First-principles data

Calculations on the Mg(Si)–Si(C) center in 4H-carborundum (on the quasi-cubic site of C and the quasi-cubic site of Si, net spin 1 μB at charge +3 and 2 μB at charge +2) with r²SCAN (remark: it has rearranged away from the named sites; one charge is never the lowest (negative U); such energies were too low in their lab check) yield a vertical optical emission energy, conduction band to defect, charge +3 before capture of 1.10 eV, a vertical photoionization energy for electron emission from charge state +2 of 2.20 eV, a vertical emission energy for radiative hole capture at charge state +2 of 0.41 eV and a vertical excitation energy from the VBM to the defect level, initial charge state +3 of 1.51 eV. Calculations on a Ti(Zr) center in m-zirconium(IV) oxide (net spin 1 μB at charge -1 and 2 μB at charge -2) with DD-r2SCAN (remark: the host also self-traps holes; such values missed their lab check) yield a vertical emission energy for radiative hole capture at charge state -2 of 4.53 eV.